Q: What does the study of doping limits (r2SCAN, against HSE06's band edges) give for Cu₂B₂Se₃S (C2)?
A: The n-type doping limit below the conduction-band bottom is 1.85 eV and the p-type doping limit above the valence-band top is -1.00 eV.

Task: estimate the the study of doping limits (r2SCAN+rVV10, against HSE06's band edges) result for CuAlSiSe4 (I-4).
Answer: n-type doping limit below the conduction-band bottom 1.509 eV and p-type doping limit above the valence-band top 0.39 eV